| formula | symmetry | theory | remark | result |
|---|---|---|---|---|
| PbGe₂O₆ | P3̄1m | HSE06 | or more | minimum same-k energy spacing from the lowest conduction band to the next near the conduction band minimum in HSE06 3 eV; min[E_CB2(k) − E_CB1(k)] for k near the CBM (HSE06, up to 5 eV) 5.00 eV |
| Nd₂S₃(100) with a K₂PtS₂(011) overlayer | - | r2SCAN+rVV10 | - | work of interfacial separation 0.366 J m⁻²; minimum atom–atom distance between film and substrate 3.11 Å; interface dipole -1.87 eV |
| Mg₃Zn₃In₂N₂S₆ | Pca2₁ | r2SCAN | - | modulus of elasticity in shear 31 GPa; Young's modulus 84 GPa |
| junction between AlGaN (Al fraction 0.1875) and InGaN (In fraction 0.25) (substrate: GaN(101̄0)) | - | HSE06+SOC | this method failed a lab check: barrier for holes | ΔEv (Al₀.₁₈₇₅Ga₀.₈₁₂₅N relative to In₀.₂₅Ga₀.₇₅N) -0.313 eV |
| La₂Hf₂O₇(110) with an Ar(100) overlayer | - | r2SCAN+rVV10 | - | work of interfacial separation 0.169 J m⁻²; minimum atom–atom distance between film and substrate 3.15 Å; interface dipole -0.328 eV |
| Nb₅Se₄(110) on top of NaCl(100) | - | r2SCAN+rVV10 with HSE06 band edges | this method failed a lab check: a barrier's change between two metals on one substrate | Schottky barrier to the conduction band 2.29 eV; Schottky barrier to the valence band 4.39 eV |
| Ba3Pt on amorphous ZrO2 | - | r2SCAN | a learned potential made the glass | Φm of the separated electrode 2.34 eV |
| CdS0.375Se0.5625Te0.0625/Zn0.625Cd0.375Se0.375Te0.625 on ZnTe(001) | - | HSE06+SOC | - | ΔEc (Zn₀.₆₂₅Cd₀.₃₇₅Se₀.₃₇₅Te₀.₆₂₅ relative to CdS₀.₃₇₅Se₀.₅₆₂₅Te₀.₀₆₂₅) 0.645 eV; ΔEv (CdS₀.₃₇₅Se₀.₅₆₂₅Te₀.₀₆₂₅ relative to Zn₀.₆₂₅Cd₀.₃₇₅Se₀.₃₇₅Te₀.₆₂₅) -0.573 eV; calculated bandgap of CdS₀.₃₇₅Se₀.₅₆₂₅Te₀.₀₆₂₅ 1.43 eV; calculated bandgap of Zn₀.₆₂₅Cd₀.₃₇₅Se₀.₃₇₅Te₀.₆₂₅ 1.50 eV |
| junction between Ca₀.₅Pb₀.₅TiO₃ and NaTa₀.₂₅Sb₀.₇₅O₃ (substrate: LaAlO₃(001)) | - | a dielectric-dependent hybrid+SOC | - | ΔEv (Ca₀.₅Pb₀.₅TiO₃ relative to NaTa₀.₂₅Sb₀.₇₅O₃) 2.55 eV; calculated bandgap of Ca₀.₅Pb₀.₅TiO₃ 2.05 eV; calculated bandgap of NaTa₀.₂₅Sb₀.₇₅O₃ 4.98 eV |
| Cu(111) with a TaN(112̄0) [P6̄m2] overlayer | - | r2SCAN+rVV10 | - | work of interfacial separation 3.14 J m⁻²; minimum atom–atom distance between film and substrate 2.03 Å; Φ(TaN) − Φ(Cu) -0.401 eV |
| junction between Ge and GaAs₀.₀₆₂₅P₀.₄₃₇₅Sb₀.₅ (substrate: Ge(110)) | - | HSE06+SOC | this method failed a lab check: barrier for electrons | ΔEc (GaAs₀.₀₆₂₅P₀.₄₃₇₅Sb₀.₅ relative to Ge) 0.145 eV |
| LaZn(100) on top of monoclinic Ga₂O₃(100) | - | r2SCAN+rVV10 with HSE06 band edges | this method failed a lab check: a barrier's change between two metals on one substrate | Schottky barrier to the conduction band -0.0696 eV; Schottky barrier to the valence band 4.24 eV |
| β-Al0.25Ga1.75O3/β-Al1.25Ga0.75O3 on β-AlIn0.25Ga0.75O3(001) | - | a dielectric-dependent hybrid+SOC | this method failed a lab check: barrier for holes | ΔEv (β-Al₀.₂₅Ga₁.₇₅O₃ relative to β-Al₁.₂₅Ga₀.₇₅O₃) 0.175 eV |
| HfSiO₄(101) with an Al(110) overlayer, lattice match 2 | - | r2SCAN+rVV10 | - | minimum atom–atom distance between film and substrate 1.82 Å; interface dipole 1.66 eV |
| F-43m AlAs(111)B on P63/mmc InSe(0001), fit 2 | - | r2SCAN+rVV10 with HSE06 band edges | - | ΔEv (AlAs relative to InSe) 0.849 eV; ΔEc (AlAs relative to InSe) 1.71 eV |
| RbO(011) with an Y₂SiO₅(111̄) overlayer | - | r2SCAN+rVV10 | - | work of interfacial separation 0.890 J m⁻²; minimum atom–atom distance between film and substrate 2.15 Å; interface dipole 2.08 eV |